anatase (TiO2), +2% strain applied along the [001] axis
functional: PBE
lowest Γ-point phonon frequency excluding acoustic modes (imaginary reported as negative): 129.4 1/cm

CaCd2 in I4/mmm, #139
functional: PBEsol
lowest Γ-point phonon frequency excluding acoustic modes (imaginary reported as negative): 100.8 1/cm

MgZn2Te3 in P63mc, #186
functional: r²SCAN
lowest Γ-point phonon frequency excluding acoustic modes (imaginary reported as negative): 21.62 1/cm

GaAlP2 in P3m1, #156
functional: LDA
lowest Γ-point phonon frequency excluding acoustic modes (imaginary reported as negative): 86.62 1/cm
mean electronic dielectric constant ε∞: 9.448